Crystal; Symmetry; System; Method; Result; measured
PaB12; Fm-3m; -; r2SCAN; "density 5.69 g/cm³; energy above competing phases -58 meV/atom; cohesive energy 6.51 eV/atom; states at Fermi level 0.28 per eV per atom"; -
LaRh2Cu3; P6/mmm; -; r2SCAN; "density 9.27 g/cm³; cohesive energy 4.70 eV/atom; states at Fermi level 0.81 per eV per atom"; -
Mo2SiS; Imm2; nonmagnetic calculation; PBE; "density 7.07 g/cm³; cohesive energy 5.39 eV/atom; states at Fermi level 0.47 per eV per atom"; -
PuCoH8; Fm-3m; -; r2SCAN; "density 7.92 g/cm³; cohesive energy 2.72 eV/atom; states at Fermi level 0.442 per eV per atom"; -
U4As3N4; Amm2; -; r2SCAN; "density 10.61 g/cm³; energy above competing phases -22 meV/atom; cohesive energy 5.96 eV/atom; states at Fermi level 0.51 per eV per atom"; -
FeTiO3; Pna21; -; r2SCAN+U; density 4.93 g/cm³; FeTiO3 (ilmenite, R-3): density = 4.7 g/cm³ (from specific gravity)
ZnMo2O4; Fd-3m; -; r2SCAN+U; "density 6.34 g/cm³; energy above competing phases -16 meV/atom"; -
IrTeBr; R3m; -; r2SCAN+rVV10; "density 8.60 g/cm³; energy above competing phases 38 meV/atom; cohesive energy 4.16 eV/atom"; -